pristine Co(0001) compared to a-SiO2 with a surface OH density of 4.1 per nm², initial uptake of WCl5 with no inhibitor, precursor pressure at the surface 10 Pa by transition-state theory on optB88-vdW//r2SCAN+rVV10 (no better than guessing on published processes) (remark: r2SCAN+rVV10 missed its lab check on sticking probabilities; first steps on ideal surfaces, not a film's selectivity; one patch of a glass that a learned potential made; the slab has a lower form; this approach missed its lab check on selectivity; uptake on Co(0001) may be too high) -> base-10 logarithm of the uptake rate on Co(0001) relative to SiO2 at 250 °C 0.1, base-10 logarithm of the uptake rate on Co(0001) relative to SiO2 at 400 °C 0.7, base-10 logarithm of the uptake rate on Co(0001) relative to SiO2 at 550 °C 1.2